| Compound | System | Functional | Remark | Result |
|---|---|---|---|---|
| protolytic cleavage of a ligand from Ga(CH3)3 by CH3CH(CH3)OH yielding Ga(CH3CH(CH3)O)(CH3)2 and CH4 in the gas phase | - | transition-state theory with Eckart tunneling on r²SCAN-D4//ωB97X-D3(BJ) | the same calculation in ωB97M-V missed its lab check on rates | log10 k at 100 °C (high-pressure limit, k in cm³ molecule⁻¹ s⁻¹) -16.8; log10 k at 200 °C (high-pressure limit, k in cm³ molecule⁻¹ s⁻¹) -16.5; log10 k at 300 °C (high-pressure limit, k in cm³ molecule⁻¹ s⁻¹) -16.2; log10 k at 400 °C (high-pressure limit, k in cm³ molecule⁻¹ s⁻¹) -16.0 |
| reaction of Ir(C5H7O2)(cod) with BCl3 in the gas phase to give Ir(cod)Cl and BCl2OC(CH3)(CHC(CH3)(O)) | acac: acetylacetonate, cod: 1,5-cyclooctadiene | transition-state theory with Eckart tunneling on r²SCAN-D4//ωB97X-D3(BJ) | not checked against measurements; overstated, as the saddle lies below the reactants | log10 k at 100 °C (high-pressure limit, k in cm³ molecule⁻¹ s⁻¹) -16.0; log10 k at 200 °C (high-pressure limit, k in cm³ molecule⁻¹ s⁻¹) -15.9; log10 k at 300 °C (high-pressure limit, k in cm³ molecule⁻¹ s⁻¹) -15.8; log10 k at 400 °C (high-pressure limit, k in cm³ molecule⁻¹ s⁻¹) -15.7 |
| gas-phase abstraction Ti(CH3CH(CH3)O)4 + OH → Ti(CH3CH(CH2)O)(CH3CH(CH3)O)3 + H2O | - | transition-state theory with Eckart tunneling on PBE0-D3(BJ)//ωB97X-D3(BJ) | not checked against measurements; overstated, as the saddle lies below the reactants | log10 k at 100 °C (high-pressure limit, k in cm³ molecule⁻¹ s⁻¹) -9.6; log10 k at 200 °C (high-pressure limit, k in cm³ molecule⁻¹ s⁻¹) -10.3; log10 k at 300 °C (high-pressure limit, k in cm³ molecule⁻¹ s⁻¹) -10.8; log10 k at 400 °C (high-pressure limit, k in cm³ molecule⁻¹ s⁻¹) -11.1 |
| SiH3N(CH3)2 + SnCl4 → SiH2ClN(CH3)2 + SnHCl3 (gas-phase ligand exchange) | - | transition-state theory with Eckart tunneling on r²SCAN-D4//ωB97X-D3(BJ) | not checked against measurements | log10 k at 100 °C (high-pressure limit, k in cm³ molecule⁻¹ s⁻¹) -25.0; log10 k at 200 °C (high-pressure limit, k in cm³ molecule⁻¹ s⁻¹) -22.9; log10 k at 300 °C (high-pressure limit, k in cm³ molecule⁻¹ s⁻¹) -21.5; log10 k at 400 °C (high-pressure limit, k in cm³ molecule⁻¹ s⁻¹) -20.5 |
| gas-phase abstraction Ru(dmbd)(CO)3 + Br → Ru(CH3C(CH2)C(CH2)CH2)(CO)3 + HBr | dmbd: 2,3-dimethylbutadiene | transition-state theory with Eckart tunneling on PW6B95-D3(BJ)//ωB97X-D3(BJ) | not checked against measurements | log10 k at 100 °C (high-pressure limit, k in cm³ molecule⁻¹ s⁻¹) -14.0; log10 k at 200 °C (high-pressure limit, k in cm³ molecule⁻¹ s⁻¹) -13.7; log10 k at 300 °C (high-pressure limit, k in cm³ molecule⁻¹ s⁻¹) -13.4; log10 k at 400 °C (high-pressure limit, k in cm³ molecule⁻¹ s⁻¹) -13.2 |
| gas-phase ligand exchange Ru(dmpd)2 + AlCl3 → Ru(dmpd)Cl + Al(dmpd)Cl2 | dmpd: 2,4-dimethylpentadienyl | transition-state theory with Eckart tunneling on PW6B95-D3(BJ)//ωB97X-D3(BJ) | not checked against measurements; in ωB97M-V at 300 °C it's limited by the products' separation, so only an upper bound; overstated, as the saddle lies below the reactants | log10 k at 100 °C (high-pressure limit, k in cm³ molecule⁻¹ s⁻¹) -24.5; log10 k at 200 °C (high-pressure limit, k in cm³ molecule⁻¹ s⁻¹) -20.8; log10 k at 300 °C (high-pressure limit, k in cm³ molecule⁻¹ s⁻¹) -18.5; log10 k at 400 °C (high-pressure limit, k in cm³ molecule⁻¹ s⁻¹) -16.8 |
| vapour-phase ligand metathesis Pt(CH3)2(1,5-C8H12) + SiH(CH3)3 → PtH(CH3)(1,5-C8H12) + Si(CH3)4 | cod: 1,5-cyclooctadiene | transition-state theory with Eckart tunneling on PW6B95-D3(BJ)//ωB97X-D3(BJ) | not checked against measurements; part of the path wasn't followed, so the barrier may be higher | log10 k at 100 °C (high-pressure limit, k in cm³ molecule⁻¹ s⁻¹) -27.3; log10 k at 200 °C (high-pressure limit, k in cm³ molecule⁻¹ s⁻¹) -25.0; log10 k at 300 °C (high-pressure limit, k in cm³ molecule⁻¹ s⁻¹) -23.4; log10 k at 400 °C (high-pressure limit, k in cm³ molecule⁻¹ s⁻¹) -22.3 |
| ReF6 + CH3 → ReF5 + CH3F (abstraction, gas phase) | - | transition-state theory with Eckart tunneling on ωB97M-V//ωB97X-D3(BJ) | not checked against measurements; strong spin-orbit coupling is left out | log10 k at 100 °C (high-pressure limit, k in cm³ molecule⁻¹ s⁻¹) -13.4; log10 k at 200 °C (high-pressure limit, k in cm³ molecule⁻¹ s⁻¹) -13.1; log10 k at 300 °C (high-pressure limit, k in cm³ molecule⁻¹ s⁻¹) -12.8; log10 k at 400 °C (high-pressure limit, k in cm³ molecule⁻¹ s⁻¹) -12.6 |
| gas-phase oxidative addition of CH3CH2I to Ni(PF3)3 to form Ni(C2H5)I(PF3)3 | - | transition-state theory with Eckart tunneling on r²SCAN-D4//ωB97X-D3(BJ) | the same calculation in ωB97M-V missed its lab check on rates; may be far slower at low pressure; backside and radical paths weren't searched | log10 k at 100 °C (high-pressure limit, k in cm³ molecule⁻¹ s⁻¹) -19.4; log10 k at 200 °C (high-pressure limit, k in cm³ molecule⁻¹ s⁻¹) -18.6; log10 k at 300 °C (high-pressure limit, k in cm³ molecule⁻¹ s⁻¹) -18.1; log10 k at 400 °C (high-pressure limit, k in cm³ molecule⁻¹ s⁻¹) -17.7 |
| the gas-phase ligand exchange ScCl3 + SiF4 → ScCl2F + SiClF3 | - | transition-state theory with Eckart tunneling on PW6B95-D3(BJ)//ωB97X-D3(BJ) | not checked against measurements; part of the path wasn't followed, so the barrier may be higher | log10 k at 100 °C (high-pressure limit, k in cm³ molecule⁻¹ s⁻¹) -15.1; log10 k at 200 °C (high-pressure limit, k in cm³ molecule⁻¹ s⁻¹) -14.9; log10 k at 300 °C (high-pressure limit, k in cm³ molecule⁻¹ s⁻¹) -14.8; log10 k at 400 °C (high-pressure limit, k in cm³ molecule⁻¹ s⁻¹) -14.6 |
| gas-phase ligand exchange MoOCl4 + Al(N(CH3)2)3 → MoO(N(CH3)2)Cl3 + Al(N(CH3)2)2Cl | - | transition-state theory with Eckart tunneling on ωB97M-V//ωB97X-D3(BJ) (ωB97X-V for some structures) | not checked against measurements; in ωB97M-V at 300 °C it's limited by collisions, so only an upper bound; overstated, as the saddle lies below the reactants | log10 k at 100 °C (high-pressure limit, k in cm³ molecule⁻¹ s⁻¹) -9.7; log10 k at 200 °C (high-pressure limit, k in cm³ molecule⁻¹ s⁻¹) -9.6; log10 k at 300 °C (high-pressure limit, k in cm³ molecule⁻¹ s⁻¹) -9.7; log10 k at 400 °C (high-pressure limit, k in cm³ molecule⁻¹ s⁻¹) -10.1 |
| abstraction Sn(CH3)4(g) + Cl(g) → Sn(CH2)(CH3)3(g) + HCl(g) | - | transition-state theory with Eckart tunneling on r²SCAN-D4//ωB97X-D3(BJ) | - | log10 k at 100 °C (high-pressure limit, k in cm³ molecule⁻¹ s⁻¹) -9.4; log10 k at 200 °C (high-pressure limit, k in cm³ molecule⁻¹ s⁻¹) -9.3; log10 k at 300 °C (high-pressure limit, k in cm³ molecule⁻¹ s⁻¹) -9.3; log10 k at 400 °C (high-pressure limit, k in cm³ molecule⁻¹ s⁻¹) -9.3 |
| protonolysis reaction Ta(CH3O)2(OH)3(g) + H2O(g) → Ta(CH3O)(OH)4(g) + CH3OH(g) | - | transition-state theory with Eckart tunneling on r²SCAN-D4//ωB97X-D3(BJ) | the same calculation in ωB97M-V missed its lab check on rates; overstated, as the saddle lies below the reactants | log10 k at 100 °C (high-pressure limit, k in cm³ molecule⁻¹ s⁻¹) -12.5; log10 k at 200 °C (high-pressure limit, k in cm³ molecule⁻¹ s⁻¹) -12.8; log10 k at 300 °C (high-pressure limit, k in cm³ molecule⁻¹ s⁻¹) -12.9; log10 k at 400 °C (high-pressure limit, k in cm³ molecule⁻¹ s⁻¹) -12.9 |
| protonolysis reaction WF6(g) + CH3SH(g) → W(CH3S)F5(g) + HF(g) | - | transition-state theory with Eckart tunneling on PW6B95-D3(BJ)//ωB97X-D3(BJ) | the same calculation in ωB97M-V missed its lab check on rates | log10 k at 100 °C (high-pressure limit, k in cm³ molecule⁻¹ s⁻¹) -27.0; log10 k at 200 °C (high-pressure limit, k in cm³ molecule⁻¹ s⁻¹) -24.3; log10 k at 300 °C (high-pressure limit, k in cm³ molecule⁻¹ s⁻¹) -22.5; log10 k at 400 °C (high-pressure limit, k in cm³ molecule⁻¹ s⁻¹) -21.2 |
| vapor-phase protonolysis of Sn(N(CH3)2)4 with N2H4, yielding Sn(N(CH3)2)3(NH2NH) + HN(CH3)2 | - | transition-state theory with Eckart tunneling on ωB97M-V//ωB97X-D3(BJ) | this method missed its lab check on rates | log10 k at 100 °C (high-pressure limit, k in cm³ molecule⁻¹ s⁻¹) -19.5; log10 k at 200 °C (high-pressure limit, k in cm³ molecule⁻¹ s⁻¹) -18.4; log10 k at 300 °C (high-pressure limit, k in cm³ molecule⁻¹ s⁻¹) -17.7; log10 k at 400 °C (high-pressure limit, k in cm³ molecule⁻¹ s⁻¹) -17.1 |
| protonolysis reaction Nb(CH3)3Cl2(g) + HCOOH(g) → Nb(HCOO)(CH3)2Cl2(g) + CH4(g) | - | transition-state theory with Eckart tunneling on PBE0-D3(BJ)//ωB97X-D3(BJ) | the same calculation in ωB97M-V missed its lab check on rates | log10 k at 100 °C (high-pressure limit, k in cm³ molecule⁻¹ s⁻¹) -17.6; log10 k at 200 °C (high-pressure limit, k in cm³ molecule⁻¹ s⁻¹) -17.2; log10 k at 300 °C (high-pressure limit, k in cm³ molecule⁻¹ s⁻¹) -16.8; log10 k at 400 °C (high-pressure limit, k in cm³ molecule⁻¹ s⁻¹) -16.5 |
| Si(CH3)4 + CF3 → Si(CH2)(CH3)3 + CHF3 (abstraction, gas phase) | - | transition-state theory with Eckart tunneling on r²SCAN-D4//ωB97X-D3(BJ) | - | log10 k at 100 °C (high-pressure limit, k in cm³ molecule⁻¹ s⁻¹) -15.3; log10 k at 200 °C (high-pressure limit, k in cm³ molecule⁻¹ s⁻¹) -15.0; log10 k at 300 °C (high-pressure limit, k in cm³ molecule⁻¹ s⁻¹) -14.7; log10 k at 400 °C (high-pressure limit, k in cm³ molecule⁻¹ s⁻¹) -14.4 |
| RuHCl3 + SiH4 → RuH2Cl2 + SiH3Cl (gas-phase ligand exchange) | - | transition-state theory with Eckart tunneling on PW6B95-D3(BJ)//ωB97X-D3(BJ) | not checked against measurements; a ground state's spin is unsure; spin-contaminated; needs a change of spin, so may be far slower; a path in another spin may be far faster | decadic logarithm of the infinite-pressure rate coefficient in cm³ s⁻¹ molecule⁻¹ for the singlet route at 100 °C -14.8; decadic logarithm of the infinite-pressure rate coefficient in cm³ s⁻¹ molecule⁻¹ for the singlet route at 200 °C -14.5; decadic logarithm of the infinite-pressure rate coefficient in cm³ s⁻¹ molecule⁻¹ for the singlet route at 300 °C -14.2; decadic logarithm of the infinite-pressure rate coefficient in cm³ s⁻¹ molecule⁻¹ for the singlet route at 400 °C -14.0 |
| gas-phase protolysis Pt(CH3)CpI2 + HI → PtCpI3 + CH4 | - | transition-state theory with Eckart tunneling on PBE0-D3(BJ)//ωB97X-D3(BJ) | the same calculation in ωB97M-V missed its lab check on rates | log10 k at 100 °C (high-pressure limit, k in cm³ molecule⁻¹ s⁻¹) -31.1; log10 k at 200 °C (high-pressure limit, k in cm³ molecule⁻¹ s⁻¹) -27.4; log10 k at 300 °C (high-pressure limit, k in cm³ molecule⁻¹ s⁻¹) -25.0; log10 k at 400 °C (high-pressure limit, k in cm³ molecule⁻¹ s⁻¹) -23.3 |
| the gas-phase protolysis ZnH(C2H5) + H2 → ZnH2 + C2H6 | - | transition-state theory with Eckart tunneling on PW6B95-D3(BJ)//ωB97X-D3(BJ) | the same calculation in ωB97M-V missed its lab check on rates | log10 k at 100 °C (high-pressure limit, k in cm³ molecule⁻¹ s⁻¹) -33.8; log10 k at 200 °C (high-pressure limit, k in cm³ molecule⁻¹ s⁻¹) -29.3; log10 k at 300 °C (high-pressure limit, k in cm³ molecule⁻¹ s⁻¹) -26.3; log10 k at 400 °C (high-pressure limit, k in cm³ molecule⁻¹ s⁻¹) -24.1 |
| gas-phase ligand exchange Ni(dmap)2 + SiH(CH3)3 → NiH(dmap) + Si(CH3)3(OCH(CH2N(CH3)2)(CH3)) | dmap: 1-dimethylamino-2-propoxide | transition-state theory with Eckart tunneling on ωB97M-V//ωB97X-D3(BJ) | not checked against measurements; needs a change of spin, so may be far slower; another path, which needs no crossing of spins, may set the rate | common logarithm of the limiting high-pressure second-order rate constant in cm³/(molecule·s) at 100 °C via the triplet pathway -20.6; common logarithm of the limiting high-pressure second-order rate constant in cm³/(molecule·s) at 200 °C via the triplet pathway -19.4; common logarithm of the limiting high-pressure second-order rate constant in cm³/(molecule·s) at 300 °C via the triplet pathway -18.6; common logarithm of the limiting high-pressure second-order rate constant in cm³/(molecule·s) at 400 °C via the triplet pathway -18.0 |
| gas-phase oxidative addition Rh(MeCp) + CH4 → RhH(MeCp)(CH3) | - | transition-state theory with Eckart tunneling on PW6B95-D3(BJ)//ωB97X-D3(BJ) | the same calculation in ωB97M-V missed its lab check on rates; needs a change of spin, so may be far slower; may be far slower at low pressure | decadic logarithm of the infinite-pressure rate coefficient in cm³ s⁻¹ molecule⁻¹ for the singlet route at 100 °C -15.3; decadic logarithm of the infinite-pressure rate coefficient in cm³ s⁻¹ molecule⁻¹ for the singlet route at 200 °C -14.9; decadic logarithm of the infinite-pressure rate coefficient in cm³ s⁻¹ molecule⁻¹ for the singlet route at 300 °C -14.6; decadic logarithm of the infinite-pressure rate coefficient in cm³ s⁻¹ molecule⁻¹ for the singlet route at 400 °C -14.3 |
| SnCl2 + SiH(CH3)3 → SnHCl + SiCl(CH3)3 (gas-phase ligand exchange) | - | transition-state theory with Eckart tunneling on CCSD(T)//ωB97X-D3(BJ) | not checked against measurements; its basis overbinds saddles with such heavy atoms, so the barrier is probably too low | log10 k at 100 °C (high-pressure limit, k in cm³ molecule⁻¹ s⁻¹) -24.2; log10 k at 200 °C (high-pressure limit, k in cm³ molecule⁻¹ s⁻¹) -22.2; log10 k at 300 °C (high-pressure limit, k in cm³ molecule⁻¹ s⁻¹) -20.9; log10 k at 400 °C (high-pressure limit, k in cm³ molecule⁻¹ s⁻¹) -20.0 |
| vapor-phase protonolysis of Hf(N(CH3)2)4 with H2O2, yielding Hf(N(CH3)2)3(OOH) + HN(CH3)2 | - | transition-state theory with Eckart tunneling on PW6B95-D3(BJ)//ωB97X-D3(BJ) | the same calculation in ωB97M-V missed its lab check on rates; part of the path wasn't followed, so the barrier may be higher; overstated, as the saddle lies below the reactants | log10 k at 100 °C (high-pressure limit, k in cm³ molecule⁻¹ s⁻¹) -9.5; log10 k at 200 °C (high-pressure limit, k in cm³ molecule⁻¹ s⁻¹) -10.2; log10 k at 300 °C (high-pressure limit, k in cm³ molecule⁻¹ s⁻¹) -10.9; log10 k at 400 °C (high-pressure limit, k in cm³ molecule⁻¹ s⁻¹) -11.4 |